Calculated properties

## Ti3WN6 in P4/nmm
r2SCAN meta-GGA results
calculated energy gap: 0.00 eV